First-principles data

PdRhZr₂ [Pmc2₁] was studied in DFT (r2SCAN), where its mean Bader charge (Zr) equals 1.59 e, its mean Bader charge (Rh) equals -1.67 e and its mean Bader charge (Pd) equals -1.50 e.
GaTa₃B₂ [P6₃/mmc] was studied in DFT (r2SCAN), where its mean Bader charge (Ta) equals 1.38 e, its mean Bader charge (Ga) equals -0.71 e and its mean Bader charge (B) equals -1.71 e.